DFT (PBEsol) predicts that L10 FeNi has a density of states within about 0.2 eV of the Fermi energy of 0.612 states/eV per atom, a mean magnitude of the group velocity on the Fermi surface of 4.765 10⁵ m/s, a spin polarisation near the Fermi level of -38.58 %, a largest on-site spin moment of 2.591 μB and a ΔE relative to the CuPt-type structure of -69.13 meV atom⁻¹. In experiments on Fe0.5Ni0.5 (alloy, Fm-3m), the ordered moment is 2.6 μB (for Fe, neutron diffraction and magnetometry).
DFT (r2SCAN) predicts that Sr$_{2}$LaTaAs$_{4}$ (C2/m) (ε_[010] = +1%, uniaxial) has a density of states within about 0.2 eV of the Fermi energy of 0.153 states/eV per atom.